First-principles data

Task: estimate the r2SCAN+rVV10 result for C8H20NiO8 in P-1.
Answer: hole effective mass at 2° from the a axis 38 m0